Calculated properties

| Formula | System | Method | Remark | Maximum possible log10 k∞ at 200 °C, k∞ in s⁻¹ | Maximum possible log10 k∞ at 300 °C, k∞ in s⁻¹ | Maximum possible log10 k∞ at 400 °C, k∞ in s⁻¹ |
|---|---|---|---|---|---|---|
| gas-phase reaction SeMe(CF3) → SeMe + CF3 | - | a collision-limit estimate on CCSD(T)//PBE0-D3(BJ) | not checked against measurements | -11.4 | -6.2 | -2.6 |
| gas-phase reaction WCl5(OtBu) → WCl5 + OtBu | - | a collision-limit estimate on PBE0-D3(BJ) | not checked against measurements; spin-orbit coupling is treated only roughly | -10.6 | -5.3 | -1.6 |
| gas-phase reaction Mo(NEt2)4 → Mo(NEt2)3 + NEt2 | - | a collision-limit estimate on r2SCAN-D4//PBE0-D3(BJ) | not checked against measurements | -6.1 | -1.3 | 2.1 |
| gas-phase reaction CdI → Cd + I | - | a collision-limit estimate on ωB97M(2)//PBE0-D3(BJ) | not checked against measurements | 2.7 | 4.6 | 6.0 |
| gas-phase reaction Ta(OtBu)5 → Ta(OtBu)4 + OtBu | - | a collision-limit estimate on PBE0-D3(BJ) | not checked against measurements | -21.9 | -14.2 | -8.8 |
| the gas-phase reaction AsH2(SiH3) → AsH2 + SiH3 | - | a collision-limit estimate on ωB97M(2)//PBE0-D3(BJ) | not checked against measurements | -12.9 | -7.6 | -3.9 |
| gas-phase reaction Zn(hfac)2 → Zn(hfac) + hfac | hfac: hexafluoroacetylacetonato | a collision-limit estimate on PBE0-D3(BJ) | not checked against measurements | -25.4 | -17.1 | -11.3 |
| the gas-phase reaction P(SiH3)Cl2 → PCl2 + SiH3 | - | a collision-limit estimate on r2SCAN-D4//PBE0-D3(BJ) | not checked against measurements | -7.3 | -2.9 | 0.1 |